crystal  space group  method  remark  top zone-centre optical mode [cm^-1]
tetragonal VCo₅Cu₂  #139  SevenNet-0 (machine-learned potential)  without LO-TO splitting  233